Task: estimate the r2SCAN result for orthorhombic AgZn₅ in #65 (-2.25% uniaxial strain parallel to [010]).
Answer: cell parameter a 3.909 Å, unit-cell edge length b 11.55 Å, unit cell dimension c 3.869 Å, density 8.262 g/cc, mean nearest-neighbour distance 2.694 Å and minimum first-shell coordination distance d_min of Zn 2.665 Å

Task: estimate the r2SCAN result for monoclinic In₂GaAlSb₂As₂ in #8.
Answer: cell parameter a 14.37 Å, unit-cell edge length b 4.328 Å, unit cell dimension c 7.492 Å, density 5.212 g/cc, mean nearest-neighbour distance 2.564 Å and interaxial angle β in the conventional cell 100.2 °